{"formula": "amorphous SiO₂ with 4.1 OH/nm²", "case": "band of the bend of OH bonded to Si (mixed with the Si-O stretch of OH bonded to Si; motion of the slab's own bonds; the 2nd highest in wavenumber of 3 such; one mode per cell) at the reacting site before the step O-H* + O-Si(nPr)Cl2* → (O)2Si(nPr)Cl* + HCl (earlier: Si(nPr)Cl3 binds at O-H and loses Cl as HCl), 1.5 nm² cell", "xc": "r2SCAN+rVV10", "remark": "one small patch, and a learned potential made the glass", "share of the named motion in the band [%]": 47}
{"formula": "amorphous InGaZnO₄ with 6.9 OH/nm²", "case": "band of the bend of OH bonded to Ga and In (the lower in wavenumber of 2 such; one mode per cell) at the reacting site after the step O-H* + HfCl4 → O-HfCl3* + HCl, 1.2 nm² cell", "xc": "r2SCAN+rVV10", "remark": "one small patch, and a learned potential made the glass; the product may have lower forms", "share of the named motion in the band [%]": 72}
{"formula": "(0001) surface of β-Si₃N₄ bearing 6.0 NH₂ and 6.0 NH per square nanometer", "case": "band of the rock of NH2 bonded to Si (the higher in wavenumber of 2 such; 2 modes per cell) at the reacting site after the step Ru(chd)(CO)3 → Ru(chd)(CO)2* + CO (chd = 1,3-cyclohexadiene), 1.5 nm² cell", "xc": "r2SCAN+rVV10", "remark": "the product may have lower forms; less sure, as it couples to atoms that were held", "share of the named motion in the band [%]": 62}
{"formula": "(2×1) reconstruction of clean Si(001)", "case": "band of the rock of SnH2 bonded to Ge (mixed with the torsion of SnH2 bonded to Ge; one mode per cell) at the reacting site after the step SnH4(g) → SnH3* + H* (at neighbouring atoms of two dimers in one row (bare Si and bare Ge)), 2.4 nm² cell", "xc": "r2SCAN+rVV10", "remark": "the product may have lower forms", "share of the named motion in the band [%]": 65}
{"formula": "O/Mo(110) (2×1), 0.5 ML in threefold hollow sites", "case": "band of the bend of NH bonded to two Mo and N (the lower in wavenumber of 2 such; one mode per cell) at the reacting site after the step N2H4 → NHNH2* + H* (N2H4 dissociates at a bond to H), 1.1 nm² cell", "xc": "r2SCAN+rVV10", "remark": "the product may have lower forms", "share of the named motion in the band [%]": 72}
{"formula": "hydroxylated monoclinic HfO₂(1̄11) slab carrying 2.3 bridging and 2.3 terminal OH groups per square nanometer", "case": "band of the bend of OH bonded to two Hf (the 4th highest in wavenumber of 4 such; one mode per cell) at the reacting site before the step O-H* + O-MoO2Cl* → (O)2MoO2* + HCl (earlier: MoO2Cl2 binds at O-H and loses Cl as HCl), 1.3 nm² cell", "xc": "r2SCAN+rVV10", "remark": "other bonds also changed, which the equation doesn't show; less sure, as it couples to atoms that were held", "share of the named motion in the band [%]": 67}
{"formula": "hydroxylated α-Al₂O₃(0001) with a bridging OH density of 15.3 nm⁻²", "case": "band of the bend of CH bonded to two C and Ru (mixed with the C-C stretch of CH bonded to two C and Ru; the highest in wavenumber of 5 such; 2 modes per cell) at the reacting site after the step O-H* + RuCp2 → O-Ru(C5H5)* + CpH, 1.4 nm² cell", "xc": "r2SCAN+rVV10", "remark": "the product may have lower forms", "share of the named motion in the band [%]": 59}